Computed values

DFT-PBEsol gives Pt3Pd3Ge2Si (P-6) a minimum optical phonon frequency ω_min at the Γ point (imaginary modes negative) of 51.36 cm^-1, a basal-plane resistivity due to electron-phonon scattering at 300 K of 24.10 micro-ohm cm, a c-axis electron-phonon resistivity at 300 K of 17.62 micro-ohm cm, an electron-phonon coupling constant λ of 0.277 and an electronic mean free path ℓ at 300 K of 11.24 nm.
DFT-PBEsol gives Nb4SiCN2 (Pmm2) a minimum optical phonon frequency ω_min at the Γ point (imaginary modes negative) of 102.1 cm^-1.